{"formula": "Lu2SCl4", "sg": "C2/c", "xc": "HSE06", "calculated smallest direct gap [eV]": 5.01}